Simulation summary

InGa3As4 (Amm2), Hg substituting for In, 1 in 4 by PET-OMat-S+D3(BJ) (machine-learned potential) → energy of substitution 0.99 eV
face-centered cubic Au, nickel substitutional, sublattice concentration 1/27 by LDA (remark: doubtful: it includes the strain energy of another functional's geometry) → energy of substitution 0.53 eV
trigonal GaAl₂N₃ (gallium aluminum nitride) (P3m1), tin-for-aluminum substitution (site 2 of 2), sublattice concentration 1/8 by PBEsol → energy of substitution 4.97 eV
β-TiBr₃, tin-for-titanium substitution, sublattice concentration 1/6 by SCAN (remark: doubtful: it includes the strain energy of another functional's geometry) → energy of substitution 2.62 eV
tetragonal ordered In₀.₅Ga₀.₅N (P4̄m2), lead-for-indium substitution, 1 in every 8, with -0.5% equibiaxial strain parallel to (001) in the ordered crystal's frame by PBEsol → energy of substitution 2.12 eV
monoclinic Mg₅ZnO₆ (magnesium zinc oxide) (P2/m), aluminum-for-zinc substitution, sublattice concentration 1/4 by MACE-MPA-0 (machine-learned potential) → energy of substitution -1.34 eV
monoclinic Cd₃SSe₂ (Cm), chlorine-for-sulfur substitution (site 1 of 2), sublattice concentration 1/6 by BLYP (remark: doubtful: it includes the strain energy of another functional's geometry) → energy of substitution 0.23 eV
beta-tin Si, manganese substitutional, sublattice concentration 1/32 by PBE → energy of substitution 0.29 eV
orthorhombic InAlPSb (Pmm2), silicon-for-phosphorus substitution, sublattice concentration 1/8 by r2SCAN+D3(BJ) (remark: doubtful: it includes the strain energy of another functional's geometry) → energy of substitution 1.60 eV
orthorhombic Ca2Si (Pnma), Co substituting for Ca (4-fold site), 1 in 16 by revPBE (remark: doubtful: it includes the strain energy of another functional's geometry) → energy of substitution 1.99 eV
rock-salt TiN, tungsten-for-titanium substitution, sublattice concentration 1/16 by PET-MAD-S 1.6 (machine-learned potential) → energy of substitution 4.02 eV
rhombohedral Li₂SnWO₆ (lithium tin tungsten oxide) (R3), mercury-for-lithium substitution (site 1 of 2), sublattice concentration 1/8 by LDA (remark: doubtful: it includes the strain energy of another functional's geometry) → energy of substitution 5.33 eV
orthorhombic ordered Ge₀.₅Si₀.₅O₂ (C222₁), phosphorus-for-oxygen substitution (site 1 of 2), sublattice concentration 1/16 by MACE-MPA-0 (machine-learned potential) → energy of substitution 5.32 eV
tetragonal Zr₂Si (zirconium silicide) (I4/mcm), zinc-for-silicon substitution, sublattice concentration 1/8 by PET-OMat-S (machine-learned potential) → energy of substitution 1.93 eV
beta-WSi₂, manganese-for-tungsten substitution, sublattice concentration 1/9 by PET-OMat-S (machine-learned potential) → energy of substitution 0.12 eV
orthorhombic ZnSe (zinc selenide) (Imm2), chlorine-for-selenium substitution, -0.75% (110) epitaxial strain, dopant fraction 1/16 by PBEsol → energy of substitution 1.27 eV
rhombohedral ordered Si₀.₅Ge₀.₅ (R3m), aluminum-for-silicon substitution (next to 1 Ge and 3 Si), +0.5% equibiaxial strain in (0001) ∥ cubic {111}, replacing 1 in every 16 by PBEsol (remark: doubtful) → energy of substitution 0.56 eV
tetragonal SrLaAlO₄ (strontium lanthanum aluminum oxide) (I4mm), lead-for-aluminum substitution, sublattice concentration 1/5 by PET-OMat-S+D3(BJ) (machine-learned potential) → energy of substitution 8.41 eV
monoclinic ordered PtGe₀.₅Si₀.₅ (Pm), indium-for-germanium substitution (site 4 of 4), sublattice concentration 1/8 by r2SCAN → energy of substitution -0.29 eV
cubic Zr₄Co₇Ge₆ (zirconium cobalt germanide) (Im3̄m), hafnium-for-zirconium substitution, sublattice concentration 1/8 by rev-vdW-DF2 (remark: doubtful: it includes the strain energy of another functional's geometry) → energy of substitution 0.13 eV
Al2AsSb (P1), S substituting for As (site 3 of 3), 1 in 6 by r2SCAN (remark: doubtful: it includes the strain energy of another functional's geometry) → energy of substitution 0.51 eV
monoclinic Ti₅Pd₃Si₈ (titanium palladium silicide) (Pm), nickel-for-palladium substitution (site 1 of 3), sublattice concentration 1/6 by PBE (remark: doubtful: it includes the strain energy of another functional's geometry) → energy of substitution 0.31 eV
trigonal ordered Sc₀.₅Al₀.₅N (P3̄m1), tin-for-scandium substitution (site 1 of 2), sublattice concentration 1/12 by PBE → energy of substitution 5.29 eV
cubic CrH₂ (chromium hydride) (Fm3̄m), tin-for-chromium substitution, sublattice concentration 1/8 by AM05 (remark: not the ground state; doubtful: it includes the strain energy of another functional's geometry) → energy of substitution 3.66 eV